{"formula": "Ga2O3 (amorphous)", "case": "O atom (bonded to 3 Ga; 3.01 Å from the defect) at interstitial H (charge -1; as a hydroxyl; nearest metals Ga at 2.5 Å, Ga at 2.6 Å, Ga at 2.6 Å, Ga at 2.7 Å and Ga at 3.0 Å)", "xc": "r2SCAN", "remark": "not checked against measurements; a learned potential made the glass; metals trap two of the electrons, and in HSE06 such forms are almost never as stable as charge +1; without the cell's charged background, about 0.2 eV higher per unit of positive charge; with the core hole its sign may differ", "initial-state O 1s binding-energy shift (relative to its element's mean in the defect-free film) [eV]": -0.26, "initial-state O 1s binding-energy shift (relative to the same atom without the defect) [eV]": -0.34}